{"compound": "V₅S₈", "space_group": "C2/m", "system": "gallium-for-sulfur substitution (site 2 of 3), 1 of 16 replaced", "method": "r2SCAN", "unit cell dimension a [Å]": 11.22, "b-axis lattice constant [Å]": 7.000, "lattice parameter c [Å]": 8.080, "⟨d⟩ from the doped site to its 3 NNs [Å]": 2.542, "volume change per atom [%]": 4.660}